RuLaBa2O6 (No. 12) by LDA → net magnetic moment μ 0.29 μB/atom
ordered Ta0.2Nb0.8N (No. 187), (0001) plane strained biaxially by +1.5%, remaining dimensions unchanged by GGA-PBEsol → avg. NN distance rNN 2.233 Å, shortest Nb–neighbor distance in the first coordination shell 2.233 Å, d_max from Nb to its first coordination shell 2.242 Å